First-principles data

Crystal, Space group, System, Method, Remark, ΔEm for migration in the (0 0 1) plane [eV]
tetragonal ordered In₀.₅Ga₀.₅As, "P4̄m2, #115", "interstitial tin (Snᵢ) diffusion, ordered zinc-blende, 2+ charge state", HSE06, "In r2SCAN a form with the displaced host atom further from the guest, or the host further rearranged, lies up to 0.1 eV below the lowest compact form", 0.94